Relaxed structures from a DFT study of an adlayer of NH3 on Ir(100)

They can include metastable forms and reference structures, such as a clean host or a free molecule. Learned potentials proposed many of the starting structures, and made any amorphous part.

A slab (H24Ir80N8), relaxed in rev-vdW-DF2 with the first 48 atoms held:
112
Lattice="10.9144 0 0 0 10.9144 0 0 0 25" pbc="T T F"
Ir 0 0 6
Ir 2.729 0 6
Ir 5.457 0 6
Ir 8.186 0 6
Ir 0 2.729 6
Ir 2.729 2.729 6
Ir 5.457 2.729 6
Ir 8.186 2.729 6
Ir 0 5.457 6
Ir 2.729 5.457 6
Ir 5.457 5.457 6
Ir 8.186 5.457 6
Ir 0 8.186 6
Ir 2.729 8.186 6
Ir 5.457 8.186 6
Ir 8.186 8.186 6
Ir 1.364 1.364 7.929
Ir 4.093 1.364 7.929
Ir 6.822 1.364 7.929
Ir 9.55 1.364 7.929
Ir 1.364 4.093 7.929
Ir 4.093 4.093 7.929
Ir 6.822 4.093 7.929
Ir 9.55 4.093 7.929
Ir 1.364 6.822 7.929
Ir 4.093 6.822 7.929
Ir 6.822 6.822 7.929
Ir 9.55 6.822 7.929
Ir 1.364 9.55 7.929
Ir 4.093 9.55 7.929
Ir 6.822 9.55 7.929
Ir 9.55 9.55 7.929
Ir 0 0 9.859
Ir 2.729 0 9.859
Ir 5.457 0 9.859
Ir 8.186 0 9.859
Ir 0 2.729 9.859
Ir 2.729 2.729 9.859
Ir 5.457 2.729 9.859
Ir 8.186 2.729 9.859
Ir 0 5.457 9.859
Ir 2.729 5.457 9.859
Ir 5.457 5.457 9.859
Ir 8.186 5.457 9.859
Ir 0 8.186 9.859
Ir 2.729 8.186 9.859
Ir 5.457 8.186 9.859
Ir 8.186 8.186 9.859
Ir 1.364 1.364 11.826
Ir 4.105 1.353 11.827
Ir 6.822 1.364 11.826
Ir 9.538 1.376 11.827
Ir 1.376 4.081 11.827
Ir 4.093 4.093 11.826
Ir 6.81 4.105 11.827
Ir 9.55 4.093 11.826
Ir 1.364 6.822 11.826
Ir 4.081 6.833 11.827
Ir 6.822 6.822 11.826
Ir 9.562 6.81 11.827
Ir 6.833 9.538 11.827
Ir 1.353 9.562 11.827
Ir 4.093 9.55 11.826
Ir 9.55 9.55 11.826
Ir 2.729 0.001 13.62
Ir 8.185 0 13.62
Ir 0 2.728 13.62
Ir 5.458 2.729 13.62
Ir 2.728 5.457 13.62
Ir 8.186 5.458 13.62
Ir 0.001 8.186 13.62
Ir 5.457 8.185 13.62
Ir 5.439 0.018 13.722
Ir 2.71 2.746 13.722
Ir 8.204 2.71 13.722
Ir 5.476 5.44 13.722
Ir 10.897 5.475 13.722
Ir 2.746 8.168 13.722
Ir 8.168 8.204 13.722
Ir 0.018 10.897 13.722
N 10.696 0.204 15.869
N 2.946 2.523 15.869
N 7.982 2.947 15.869
N 0.206 5.239 15.869
N 5.239 5.662 15.869
N 8.404 7.98 15.869
N 2.525 8.405 15.869
N 5.663 10.697 15.869
H 9.695 0.031 16.044
H 3.945 2.702 16.047
H 8.155 3.948 16.044
H 0.027 4.241 16.047
H 4.238 5.489 16.044
H 9.403 8.159 16.047
H 2.697 9.405 16.044
H 5.484 9.698 16.047
H 6.649 0.001 16.068
H 0.005 1.189 16.071
H 2.728 1.537 16.068
H 6.997 2.724 16.071
H 1.192 5.457 16.068
H 5.462 6.646 16.071
H 8.185 6.994 16.068
H 1.54 8.181 16.071
H 5.034 0.373 16.422
H 8.616 2.362 16.422
H 2.356 3.152 16.422
H 5.824 5.027 16.422
H 10.491 5.83 16.422
H 3.159 7.819 16.422
H 7.813 8.609 16.422
H 0.367 10.485 16.422

A slab (H24Ir80N8), relaxed in rev-vdW-DF2 with the first 48 atoms held:
112
Lattice="10.9144 0 0 0 10.9144 0 0 0 25" pbc="T T F"
Ir 0 0 6
Ir 2.729 0 6
Ir 5.457 0 6
Ir 8.186 0 6
Ir 0 2.729 6
Ir 2.729 2.729 6
Ir 5.457 2.729 6
Ir 8.186 2.729 6
Ir 0 5.457 6
Ir 2.729 5.457 6
Ir 5.457 5.457 6
Ir 8.186 5.457 6
Ir 0 8.186 6
Ir 2.729 8.186 6
Ir 5.457 8.186 6
Ir 8.186 8.186 6
Ir 1.364 1.364 7.929
Ir 4.093 1.364 7.929
Ir 6.822 1.364 7.929
Ir 9.55 1.364 7.929
Ir 1.364 4.093 7.929
Ir 4.093 4.093 7.929
Ir 6.822 4.093 7.929
Ir 9.55 4.093 7.929
Ir 1.364 6.822 7.929
Ir 4.093 6.822 7.929
Ir 6.822 6.822 7.929
Ir 9.55 6.822 7.929
Ir 1.364 9.55 7.929
Ir 4.093 9.55 7.929
Ir 6.822 9.55 7.929
Ir 9.55 9.55 7.929
Ir 0 0 9.859
Ir 2.729 0 9.859
Ir 5.457 0 9.859
Ir 8.186 0 9.859
Ir 0 2.729 9.859
Ir 2.729 2.729 9.859
Ir 5.457 2.729 9.859
Ir 8.186 2.729 9.859
Ir 0 5.457 9.859
Ir 2.729 5.457 9.859
Ir 5.457 5.457 9.859
Ir 8.186 5.457 9.859
Ir 0 8.186 9.859
Ir 2.729 8.186 9.859
Ir 5.457 8.186 9.859
Ir 8.186 8.186 9.859
Ir 1.376 1.353 11.827
Ir 4.093 1.364 11.826
Ir 6.81 1.376 11.827
Ir 9.55 1.364 11.826
Ir 1.364 4.093 11.826
Ir 4.082 4.105 11.827
Ir 6.822 4.093 11.826
Ir 9.562 4.081 11.827
Ir 1.353 6.833 11.827
Ir 4.093 6.822 11.826
Ir 6.833 6.81 11.827
Ir 9.55 6.822 11.826
Ir 4.104 9.539 11.827
Ir 1.364 9.55 11.826
Ir 6.822 9.55 11.826
Ir 9.539 9.562 11.827
Ir 0 0 13.62
Ir 5.457 0 13.62
Ir 2.729 2.729 13.62
Ir 8.186 2.728 13.62
Ir 0 5.457 13.62
Ir 5.457 5.457 13.62
Ir 2.729 8.186 13.62
Ir 8.186 8.186 13.62
Ir 2.711 0.018 13.722
Ir 5.475 2.711 13.722
Ir 10.896 2.746 13.722
Ir 2.747 5.439 13.722
Ir 8.168 5.475 13.722
Ir 0.018 8.168 13.722
Ir 5.439 8.204 13.722
Ir 8.204 10.897 13.722
N 7.974 0.208 15.869
N 0.213 2.521 15.869
N 5.25 2.941 15.869
N 8.394 5.245 15.869
N 2.516 5.665 15.869
N 5.67 7.978 15.869
N 10.707 8.398 15.869
N 2.937 10.702 15.869
H 6.978 0.021 16.054
H 8.184 1.197 16.063
H 0.005 1.531 16.063
H 1.209 2.71 16.053
H 4.26 2.731 16.064
H 5.437 3.937 16.053
H 8.206 4.249 16.054
H 1.52 5.478 16.053
H 9.384 5.454 16.063
H 2.727 6.654 16.064
H 5.461 6.989 16.064
H 6.666 8.166 16.053
H 9.718 8.188 16.064
H 10.894 9.395 16.053
H 2.749 9.706 16.053
H 3.926 10.911 16.063
H 2.317 0.388 16.422
H 5.87 2.341 16.422
H 10.526 3.14 16.422
H 3.116 5.044 16.422
H 7.775 5.846 16.422
H 0.414 7.798 16.422
H 5.07 8.598 16.422
H 8.574 10.502 16.422

A slab (H24Ir80N8), relaxed in rev-vdW-DF2 with the first 48 atoms held:
112
Lattice="10.9144 0 0 0 10.9144 0 0 0 25" pbc="T T F"
Ir 0 0 6
Ir 2.729 0 6
Ir 5.457 0 6
Ir 8.186 0 6
Ir 0 2.729 6
Ir 2.729 2.729 6
Ir 5.457 2.729 6
Ir 8.186 2.729 6
Ir 0 5.457 6
Ir 2.729 5.457 6
Ir 5.457 5.457 6
Ir 8.186 5.457 6
Ir 0 8.186 6
Ir 2.729 8.186 6
Ir 5.457 8.186 6
Ir 8.186 8.186 6
Ir 1.364 1.364 7.929
Ir 4.093 1.364 7.929
Ir 6.822 1.364 7.929
Ir 9.55 1.364 7.929
Ir 1.364 4.093 7.929
Ir 4.093 4.093 7.929
Ir 6.822 4.093 7.929
Ir 9.55 4.093 7.929
Ir 1.364 6.822 7.929
Ir 4.093 6.822 7.929
Ir 6.822 6.822 7.929
Ir 9.55 6.822 7.929
Ir 1.364 9.55 7.929
Ir 4.093 9.55 7.929
Ir 6.822 9.55 7.929
Ir 9.55 9.55 7.929
Ir 0 0 9.859
Ir 2.729 0 9.859
Ir 5.457 0 9.859
Ir 8.186 0 9.859
Ir 0 2.729 9.859
Ir 2.729 2.729 9.859
Ir 5.457 2.729 9.859
Ir 8.186 2.729 9.859
Ir 0 5.457 9.859
Ir 2.729 5.457 9.859
Ir 5.457 5.457 9.859
Ir 8.186 5.457 9.859
Ir 0 8.186 9.859
Ir 2.729 8.186 9.859
Ir 5.457 8.186 9.859
Ir 8.186 8.186 9.859
Ir 1.362 1.367 11.825
Ir 4.094 1.365 11.828
Ir 6.824 1.362 11.825
Ir 9.55 1.364 11.829
Ir 1.364 4.093 11.825
Ir 4.096 4.091 11.828
Ir 6.822 4.093 11.825
Ir 9.548 4.095 11.828
Ir 1.367 6.819 11.825
Ir 4.093 6.822 11.829
Ir 6.819 6.824 11.825
Ir 9.55 6.821 11.828
Ir 6.822 9.55 11.825
Ir 9.553 9.548 11.828
Ir 1.365 9.55 11.825
Ir 4.091 9.552 11.828
Ir 0.007 0 13.622
Ir 5.463 -0.001 13.622
Ir 2.724 2.729 13.622
Ir 8.18 2.728 13.622
Ir 0.005 5.456 13.622
Ir 5.464 5.457 13.622
Ir 2.723 8.186 13.622
Ir 8.181 8.186 13.622
Ir 8.178 0.004 13.719
Ir 0.009 2.724 13.719
Ir 5.459 2.732 13.717
Ir 2.721 5.459 13.719
Ir 8.184 5.452 13.718
Ir 0.002 8.189 13.717
Ir 5.466 8.182 13.719
Ir 2.727 10.909 13.718
N 2.848 0.075 15.876
N 5.344 2.686 15.876
N 10.723 2.764 15.874
N 2.915 5.443 15.875
N 8.306 5.518 15.876
N 10.804 8.136 15.876
N 5.271 8.228 15.875
N 8.372 10.869 15.875
H 9.707 2.755 16.047
H 4.256 8.248 16.05
H 3.85 0.027 16.106
H 4.343 2.737 16.11
H 3.93 5.412 16.051
H 9.31 5.493 16.104
H 9.802 8.16 16.111
H 9.386 10.893 16.053
H 2.46 0.973 16.189
H 5.738 1.798 16.21
H 0.22 3.63 16.241
H 7.893 6.399 16.204
H 0.306 7.259 16.211
H 5.709 9.08 16.245
H 7.975 9.991 16.23
H 7.916 0.766 16.306
H 0.247 1.939 16.299
H 5.843 3.485 16.284
H 2.463 4.608 16.265
H 7.83 4.711 16.295
H 2.515 6.3 16.274
H 5.685 7.388 16.294
H 0.367 8.948 16.283
H 2.348 10.203 16.305

A slab (H24Ir80N8), relaxed in rev-vdW-DF2 with the first 48 atoms held:
112
Lattice="10.9144 0 0 0 10.9144 0 0 0 25" pbc="T T F"
Ir 0 0 6
Ir 2.729 0 6
Ir 5.457 0 6
Ir 8.186 0 6
Ir 0 2.729 6
Ir 2.729 2.729 6
Ir 5.457 2.729 6
Ir 8.186 2.729 6
Ir 0 5.457 6
Ir 2.729 5.457 6
Ir 5.457 5.457 6
Ir 8.186 5.457 6
Ir 0 8.186 6
Ir 2.729 8.186 6
Ir 5.457 8.186 6
Ir 8.186 8.186 6
Ir 1.364 1.364 7.929
Ir 4.093 1.364 7.929
Ir 6.822 1.364 7.929
Ir 9.55 1.364 7.929
Ir 1.364 4.093 7.929
Ir 4.093 4.093 7.929
Ir 6.822 4.093 7.929
Ir 9.55 4.093 7.929
Ir 1.364 6.822 7.929
Ir 4.093 6.822 7.929
Ir 6.822 6.822 7.929
Ir 9.55 6.822 7.929
Ir 1.364 9.55 7.929
Ir 4.093 9.55 7.929
Ir 6.822 9.55 7.929
Ir 9.55 9.55 7.929
Ir 0 0 9.859
Ir 2.729 0 9.859
Ir 5.457 0 9.859
Ir 8.186 0 9.859
Ir 0 2.729 9.859
Ir 2.729 2.729 9.859
Ir 5.457 2.729 9.859
Ir 8.186 2.729 9.859
Ir 0 5.457 9.859
Ir 2.729 5.457 9.859
Ir 5.457 5.457 9.859
Ir 8.186 5.457 9.859
Ir 0 8.186 9.859
Ir 2.729 8.186 9.859
Ir 5.457 8.186 9.859
Ir 8.186 8.186 9.859
Ir 1.35 1.362 11.819
Ir 4.108 1.367 11.819
Ir 6.807 1.361 11.819
Ir 9.565 1.367 11.819
Ir 1.376 4.095 11.826
Ir 4.104 4.09 11.826
Ir 6.833 4.095 11.826
Ir 9.562 4.09 11.826
Ir 1.379 6.819 11.819
Ir 4.078 6.824 11.819
Ir 6.836 6.819 11.819
Ir 9.535 6.824 11.819
Ir 4.082 9.548 11.826
Ir 9.539 9.548 11.826
Ir 1.353 9.553 11.826
Ir 6.81 9.552 11.826
Ir 2.722 0.025 13.625
Ir 8.179 0.025 13.625
Ir 2.735 2.704 13.625
Ir 8.193 2.704 13.625
Ir 0.007 5.482 13.625
Ir 5.464 5.482 13.625
Ir 5.451 8.161 13.625
Ir 10.908 8.161 13.625
Ir 5.442 2.755 13.706
Ir 10.898 2.755 13.706
Ir 2.712 5.431 13.706
Ir 8.17 5.431 13.706
Ir 2.745 8.212 13.706
Ir 8.201 8.213 13.706
Ir 0.016 10.888 13.706
Ir 5.473 10.888 13.706
N 0.255 2.901 15.861
N 5.709 2.895 15.861
N 2.986 5.291 15.861
N 8.438 5.284 15.861
N 2.473 8.357 15.861
N 7.934 8.351 15.861
N 5.206 10.742 15.861
N 10.66 10.747 15.861
H 0.347 3.911 16.036
H 5.8 3.904 16.04
H 3.075 4.281 16.041
H 8.528 4.274 16.035
H 2.382 9.367 16.037
H 7.845 9.36 16.042
H 5.115 9.732 16.035
H 10.57 9.738 16.04
H 4.317 0.298 16.089
H 9.77 0.304 16.084
H 1.144 2.43 16.085
H 6.598 2.423 16.086
H 3.876 5.761 16.081
H 9.328 5.753 16.088
H 1.584 7.886 16.085
H 7.045 7.881 16.085
H 0.533 0.213 16.399
H 5.996 0.205 16.397
H 4.92 2.515 16.396
H 10.382 2.524 16.401
H 2.2 5.672 16.4
H 7.649 5.661 16.398
H 3.261 7.979 16.4
H 8.723 7.969 16.395

A slab (H30Ir80N10), relaxed in rev-vdW-DF2 with the first 48 atoms held:
120
Lattice="10.9144 0 0 0 10.9144 0 0 0 25" pbc="T T F"
Ir 0 0 6
Ir 2.729 0 6
Ir 5.457 0 6
Ir 8.186 0 6
Ir 0 2.729 6
Ir 2.729 2.729 6
Ir 5.457 2.729 6
Ir 8.186 2.729 6
Ir 0 5.457 6
Ir 2.729 5.457 6
Ir 5.457 5.457 6
Ir 8.186 5.457 6
Ir 0 8.186 6
Ir 2.729 8.186 6
Ir 5.457 8.186 6
Ir 8.186 8.186 6
Ir 1.364 1.364 7.929
Ir 4.093 1.364 7.929
Ir 6.822 1.364 7.929
Ir 9.55 1.364 7.929
Ir 1.364 4.093 7.929
Ir 4.093 4.093 7.929
Ir 6.822 4.093 7.929
Ir 9.55 4.093 7.929
Ir 1.364 6.822 7.929
Ir 4.093 6.822 7.929
Ir 6.822 6.822 7.929
Ir 9.55 6.822 7.929
Ir 1.364 9.55 7.929
Ir 4.093 9.55 7.929
Ir 6.822 9.55 7.929
Ir 9.55 9.55 7.929
Ir 0 0 9.859
Ir 2.729 0 9.859
Ir 5.457 0 9.859
Ir 8.186 0 9.859
Ir 0 2.729 9.859
Ir 2.729 2.729 9.859
Ir 5.457 2.729 9.859
Ir 8.186 2.729 9.859
Ir 0 5.457 9.859
Ir 2.729 5.457 9.859
Ir 5.457 5.457 9.859
Ir 8.186 5.457 9.859
Ir 0 8.186 9.859
Ir 2.729 8.186 9.859
Ir 5.457 8.186 9.859
Ir 8.186 8.186 9.859
Ir 1.358 1.348 11.81
Ir 4.117 1.358 11.828
Ir 6.82 1.373 11.828
Ir 9.548 1.371 11.819
Ir 1.357 4.111 11.808
Ir 4.096 4.092 11.796
Ir 6.836 4.072 11.812
Ir 9.552 4.093 11.825
Ir 1.368 6.81 11.828
Ir 4.073 6.83 11.825
Ir 6.829 6.833 11.811
Ir 9.553 6.809 11.821
Ir 6.813 9.532 11.828
Ir 9.548 9.548 11.811
Ir 1.372 9.566 11.826
Ir 4.091 9.55 11.85
Ir 8.177 -0.001 13.607
Ir 0.039 2.726 13.625
Ir 2.713 2.741 13.584
Ir 5.471 5.447 13.583
Ir 8.15 5.455 13.632
Ir 0.008 8.188 13.601
Ir 2.738 0.004 13.706
Ir 5.467 0.008 13.704
Ir 5.412 2.733 13.706
Ir 8.206 2.721 13.711
Ir 2.76 5.459 13.7
Ir 10.893 5.47 13.712
Ir 2.724 8.186 13.704
Ir 5.449 8.178 13.705
Ir 8.201 8.205 13.71
Ir 10.898 10.904 13.708
H 1.972 1.465 15.725
H 6.124 6.69 15.728
N 2.567 0.618 15.841
H 2.606 3.983 15.799
H 5.883 4.128 15.832
H 9.643 8.054 15.839
N 10.512 0.014 15.881
N 8.57 2.747 15.869
H 9.608 2.745 15.878
N 5.549 3.142 15.877
N 2.823 5.001 15.89
N 10.667 5.347 15.876
N 5.614 7.591 15.854
N 8.604 8.045 15.875
N 2.383 8.261 15.866
H 1.357 8.436 15.854
H 6.741 10.497 15.902
N 5.737 10.755 15.868
H 9.473 10.888 15.858
H 9.641 5.331 15.992
H 3.47 0.945 16.194
H 0.151 4.463 16.22
H 3.786 5.118 16.224
H 8.28 7.142 16.246
H 10.812 0.887 16.334
H 4.629 3.116 16.331
H 8.221 3.606 16.312
H 4.7 7.363 16.259
H 5.156 10.016 16.281
H 5.612 0.701 16.414
H 8.228 1.907 16.356
H 6.206 2.59 16.442
H 0.133 6.158 16.382
H 2.551 7.382 16.367
H 2.876 9.019 16.353
H 10.869 10.112 16.394
H 6.121 8.191 16.521
H 8.278 8.826 16.461
H 2.149 10.901 16.541
H 2.18 5.426 16.572

A slab (H30Ir80N10), relaxed in rev-vdW-DF2 with the first 48 atoms held:
120
Lattice="10.9144 0 0 0 10.9144 0 0 0 25" pbc="T T F"
Ir 0 0 6
Ir 2.729 0 6
Ir 5.457 0 6
Ir 8.186 0 6
Ir 0 2.729 6
Ir 2.729 2.729 6
Ir 5.457 2.729 6
Ir 8.186 2.729 6
Ir 0 5.457 6
Ir 2.729 5.457 6
Ir 5.457 5.457 6
Ir 8.186 5.457 6
Ir 0 8.186 6
Ir 2.729 8.186 6
Ir 5.457 8.186 6
Ir 8.186 8.186 6
Ir 1.364 1.364 7.929
Ir 4.093 1.364 7.929
Ir 6.822 1.364 7.929
Ir 9.55 1.364 7.929
Ir 1.364 4.093 7.929
Ir 4.093 4.093 7.929
Ir 6.822 4.093 7.929
Ir 9.55 4.093 7.929
Ir 1.364 6.822 7.929
Ir 4.093 6.822 7.929
Ir 6.822 6.822 7.929
Ir 9.55 6.822 7.929
Ir 1.364 9.55 7.929
Ir 4.093 9.55 7.929
Ir 6.822 9.55 7.929
Ir 9.55 9.55 7.929
Ir 0 0 9.859
Ir 2.729 0 9.859
Ir 5.457 0 9.859
Ir 8.186 0 9.859
Ir 0 2.729 9.859
Ir 2.729 2.729 9.859
Ir 5.457 2.729 9.859
Ir 8.186 2.729 9.859
Ir 0 5.457 9.859
Ir 2.729 5.457 9.859
Ir 5.457 5.457 9.859
Ir 8.186 5.457 9.859
Ir 0 8.186 9.859
Ir 2.729 8.186 9.859
Ir 5.457 8.186 9.859
Ir 8.186 8.186 9.859
Ir 1.354 1.363 11.797
Ir 4.113 1.372 11.814
Ir 6.814 1.373 11.84
Ir 9.541 1.368 11.827
Ir 1.363 4.116 11.82
Ir 4.087 4.095 11.816
Ir 6.829 4.074 11.814
Ir 9.55 4.094 11.824
Ir 1.375 6.812 11.829
Ir 4.075 6.836 11.832
Ir 6.833 6.843 11.813
Ir 9.553 6.816 11.818
Ir 4.1 9.54 11.832
Ir 1.361 9.555 11.815
Ir 6.815 9.553 11.836
Ir 9.549 9.564 11.825
Ir 2.725 0.026 13.603
Ir 8.176 0.004 13.636
Ir 0.025 2.733 13.612
Ir 2.704 2.699 13.62
Ir 5.474 5.457 13.587
Ir 8.151 5.461 13.635
Ir 0.013 8.178 13.601
Ir 5.419 2.743 13.709
Ir 8.206 2.724 13.713
Ir 2.752 5.418 13.717
Ir 10.893 5.461 13.709
Ir 2.723 8.194 13.712
Ir 5.441 8.171 13.702
Ir 8.21 8.179 13.705
Ir 0.003 10.894 13.718
Ir 5.472 10.905 13.706
N 5.156 0.062 15.848
H 6.241 6.882 15.807
H 9.681 8.384 15.811
H 2.426 9.726 15.801
N 10.814 0.212 15.884
N 8.494 2.799 15.871
H 9.524 2.817 15.944
N 5.434 3.148 15.879
H 5.826 4.107 15.879
N 2.947 5.435 15.887
N 10.688 5.454 15.873
N 5.704 7.77 15.859
H 1.342 8.444 15.949
N 8.643 8.357 15.859
N 2.346 8.689 15.871
H 4.436 0.78 15.994
H 9.667 5.431 16.017
H 3.948 5.63 16.019
H 9.812 0.301 16.101
H 0.393 1.085 16.106
H 2.226 2.383 16.091
H 8.297 9.26 16.215
H 4.784 10.085 16.184
H 6.03 0.281 16.348
H 8.133 1.958 16.344
H 4.483 3.174 16.27
H 8.105 3.663 16.271
H 2.733 4.534 16.35
H 0.208 4.613 16.272
H 2.403 6.185 16.325
H 0.15 6.31 16.3
H 4.829 7.583 16.362
H 8.342 7.569 16.446
H 6.237 8.474 16.385
H 0.298 10.353 16.426
H 6.011 2.537 16.468
H 2.877 8.338 16.683
N 2.369 2.651 17.096
H 1.441 2.805 17.508
H 2.763 1.837 17.581

A slab (H30Ir80N10), relaxed in rev-vdW-DF2 with the first 48 atoms held:
120
Lattice="10.9144 0 0 0 10.9144 0 0 0 25" pbc="T T F"
Ir 0 0 6
Ir 2.729 0 6
Ir 5.457 0 6
Ir 8.186 0 6
Ir 0 2.729 6
Ir 2.729 2.729 6
Ir 5.457 2.729 6
Ir 8.186 2.729 6
Ir 0 5.457 6
Ir 2.729 5.457 6
Ir 5.457 5.457 6
Ir 8.186 5.457 6
Ir 0 8.186 6
Ir 2.729 8.186 6
Ir 5.457 8.186 6
Ir 8.186 8.186 6
Ir 1.364 1.364 7.929
Ir 4.093 1.364 7.929
Ir 6.822 1.364 7.929
Ir 9.55 1.364 7.929
Ir 1.364 4.093 7.929
Ir 4.093 4.093 7.929
Ir 6.822 4.093 7.929
Ir 9.55 4.093 7.929
Ir 1.364 6.822 7.929
Ir 4.093 6.822 7.929
Ir 6.822 6.822 7.929
Ir 9.55 6.822 7.929
Ir 1.364 9.55 7.929
Ir 4.093 9.55 7.929
Ir 6.822 9.55 7.929
Ir 9.55 9.55 7.929
Ir 0 0 9.859
Ir 2.729 0 9.859
Ir 5.457 0 9.859
Ir 8.186 0 9.859
Ir 0 2.729 9.859
Ir 2.729 2.729 9.859
Ir 5.457 2.729 9.859
Ir 8.186 2.729 9.859
Ir 0 5.457 9.859
Ir 2.729 5.457 9.859
Ir 5.457 5.457 9.859
Ir 8.186 5.457 9.859
Ir 0 8.186 9.859
Ir 2.729 8.186 9.859
Ir 5.457 8.186 9.859
Ir 8.186 8.186 9.859
Ir 1.377 1.361 11.816
Ir 4.079 1.351 11.845
Ir 6.791 1.375 11.837
Ir 9.541 1.375 11.807
Ir 1.377 4.107 11.845
Ir 4.079 4.097 11.816
Ir 6.83 4.083 11.807
Ir 9.579 4.083 11.837
Ir 1.346 6.821 11.831
Ir 4.102 6.844 11.806
Ir 6.844 6.825 11.803
Ir 9.553 6.791 11.832
Ir 1.355 9.528 11.806
Ir 9.527 9.547 11.804
Ir 4.11 9.552 11.831
Ir 6.818 9.582 11.832
Ir 2.728 2.73 13.649
Ir 8.185 2.729 13.623
Ir 5.468 5.47 13.575
Ir 2.728 8.186 13.61
Ir 8.185 8.187 13.606
Ir 10.902 10.903 13.575
Ir 2.695 0.029 13.717
Ir 5.488 2.75 13.715
Ir 10.883 2.709 13.715
Ir 2.761 5.43 13.717
Ir 8.157 5.499 13.719
Ir 10.896 5.478 13.7
Ir 0.037 8.213 13.714
Ir 5.419 8.161 13.714
Ir 5.474 10.896 13.7
Ir 8.213 10.875 13.718
N 5.147 0.271 15.843
H 4.336 0.904 15.822
H 0.186 1.201 15.755
H 5.274 4.257 15.755
H 1.122 4.553 15.818
N 0.31 5.187 15.842
H 4.179 6.043 15.765
H 1.278 10.323 15.763
N 8.321 0.345 15.88
N 0.267 2.231 15.865
N 5.19 3.227 15.866
N 8.052 5.112 15.88
N 3.155 5.927 15.86
N 5.874 8.071 15.857
N 10.496 8.299 15.858
N 2.302 10.446 15.86
H 8.044 1.341 15.967
H 8.329 4.116 15.965
H 2.749 6.859 16.045
H 6.166 7.096 15.996
H 9.674 7.7 16.022
H 6.696 8.668 16.024
H 10.203 9.273 16
H 2.712 9.517 16.048
H 9.311 0.268 16.142
H 1.24 2.449 16.134
H 4.218 3.01 16.135
H 7.062 5.189 16.146
H 5.915 0.732 16.341
H 10.458 4.725 16.34
H 0.573 6.036 16.354
H 4.886 10.335 16.354
H 8.601 5.721 16.501
H 0.352 8.088 16.509
H 5.103 8.28 16.51
H 7.773 10.649 16.5
H 2.502 0.206 16.611
H 10.503 2.567 16.561
H 5.869 2.891 16.562
H 2.95 5.256 16.613

A slab (H30Ir80N10), relaxed in rev-vdW-DF2 with the first 48 atoms held:
120
Lattice="10.9144 0 0 0 10.9144 0 0 0 25" pbc="T T F"
Ir 0 0 6
Ir 2.729 0 6
Ir 5.457 0 6
Ir 8.186 0 6
Ir 0 2.729 6
Ir 2.729 2.729 6
Ir 5.457 2.729 6
Ir 8.186 2.729 6
Ir 0 5.457 6
Ir 2.729 5.457 6
Ir 5.457 5.457 6
Ir 8.186 5.457 6
Ir 0 8.186 6
Ir 2.729 8.186 6
Ir 5.457 8.186 6
Ir 8.186 8.186 6
Ir 1.364 1.364 7.929
Ir 4.093 1.364 7.929
Ir 6.822 1.364 7.929
Ir 9.55 1.364 7.929
Ir 1.364 4.093 7.929
Ir 4.093 4.093 7.929
Ir 6.822 4.093 7.929
Ir 9.55 4.093 7.929
Ir 1.364 6.822 7.929
Ir 4.093 6.822 7.929
Ir 6.822 6.822 7.929
Ir 9.55 6.822 7.929
Ir 1.364 9.55 7.929
Ir 4.093 9.55 7.929
Ir 6.822 9.55 7.929
Ir 9.55 9.55 7.929
Ir 0 0 9.859
Ir 2.729 0 9.859
Ir 5.457 0 9.859
Ir 8.186 0 9.859
Ir 0 2.729 9.859
Ir 2.729 2.729 9.859
Ir 5.457 2.729 9.859
Ir 8.186 2.729 9.859
Ir 0 5.457 9.859
Ir 2.729 5.457 9.859
Ir 5.457 5.457 9.859
Ir 8.186 5.457 9.859
Ir 0 8.186 9.859
Ir 2.729 8.186 9.859
Ir 5.457 8.186 9.859
Ir 8.186 8.186 9.859
Ir 4.077 1.367 11.822
Ir 6.821 1.38 11.774
Ir 9.565 1.367 11.822
Ir 1.363 4.067 11.806
Ir 4.106 4.094 11.828
Ir 6.821 4.118 11.835
Ir 9.535 4.094 11.829
Ir 1.364 6.847 11.806
Ir 4.106 6.821 11.828
Ir 6.821 6.796 11.835
Ir 9.535 6.819 11.829
Ir 4.078 9.547 11.822
Ir 6.822 9.535 11.774
Ir 9.565 9.547 11.822
Ir 1.363 1.354 11.863
Ir 1.364 9.561 11.863
Ir 5.5 0 13.6
Ir 8.143 0 13.601
Ir 5.477 2.699 13.626
Ir 8.165 2.699 13.626
Ir 0.025 5.456 13.603
Ir 2.703 5.458 13.602
Ir 5.477 8.215 13.626
Ir 8.165 8.215 13.626
Ir 0.005 0 13.728
Ir 2.724 0 13.727
Ir 2.753 2.738 13.703
Ir 10.893 2.737 13.702
Ir 5.425 5.457 13.741
Ir 8.219 5.457 13.744
Ir 2.752 8.176 13.702
Ir 10.892 8.177 13.703
N 3.419 0.009 15.807
N 10.226 10.904 15.807
H 4.037 0.829 15.892
H 9.602 0.803 15.906
N 2.871 3.083 15.87
N 10.718 3.074 15.87
N 5.345 5.461 15.907
N 8.259 5.452 15.911
N 2.884 7.848 15.87
N 10.731 7.822 15.869
H 4.043 10.109 15.903
H 9.608 10.084 15.892
H 9.702 3.062 16.036
H 0.158 4.038 15.991
H 2.494 4.04 15.977
H 0.18 6.859 15.976
H 2.516 6.889 15.991
H 9.717 7.823 16.044
H 6.719 2.439 16.093
H 3.877 3.09 16.079
H 3.893 7.852 16.07
H 6.779 8.473 16.094
H 9.246 5.448 16.186
H 4.35 5.465 16.152
H 5.783 4.619 16.316
H 7.805 4.612 16.304
H 5.79 6.3 16.312
H 7.81 6.293 16.31
H 0.271 2.426 16.518
H 2.391 2.425 16.5
H 0.283 8.466 16.522
H 2.403 8.507 16.497
H 0.032 10.9 16.549
H 2.7 0.011 16.551
N 6.761 2.844 17.053
N 6.802 8.067 17.054
H 7.592 2.434 17.497
H 7.625 8.47 17.516
H 5.963 2.458 17.571
H 5.995 8.458 17.555
